First-principles data

TiGe$_{2}$O$_{6}$ (space group C2, #5)
functional: PBEsol
remark: doubtful: the cell and its end members may not have kept one structure
ΔE$_{mix}$ vs. P3221 TiO$_{2}$ and P3221 GeO$_{2}$: -1.556 meV per atom